{"formula": "Cd2BeSeTe2(100) surface", "sg": "I-4m2", "case": "8.5 Å film", "xc": "DFT (PBEsol)", "ionization potential [eV]": 5.16}
{"formula": "SnPbSe2", "sg": "R3m", "case": "two-dimensional crystal, 1 layer", "xc": "N12", "remark": "doubtful", "ionization potential [eV]": 5.45}
{"formula": "double perovskite NbLuSr2O6(010) surface", "case": "5.8 Å film", "xc": "DFT (PBEsol)", "ionization potential [eV]": 4.81}
{"formula": "Na2AuCoO4", "sg": "Amm2", "case": "(010) surface, 3.6 Å film", "xc": "r2SCAN meta-GGA", "remark": "not the ground state", "ionization potential [eV]": 4.35}
{"formula": "AlB3N2P2", "sg": "Cm", "case": "two-dimensional crystal, 2 layers", "xc": "r2SCAN+D3(BJ)", "remark": "doubtful", "ionization potential [eV]": 5.53}
{"formula": "GaIn3Se3S", "case": "two-dimensional crystal", "xc": "HSE06 hybrid DFT", "remark": "doubtful", "ionization potential [eV]": 6.37}
{"formula": "Sb2Te3", "sg": "P-3m1", "case": "two-dimensional crystal, 3 layers", "xc": "r2SCAN+D4", "ionization potential [eV]": 4.78}
{"formula": "SrCrMn2F8", "sg": "Cmmm", "case": "(010) surface, 11.1 Å film", "xc": "HSE06 hybrid DFT", "remark": "not the ground state", "ionization potential [eV]": 5.56}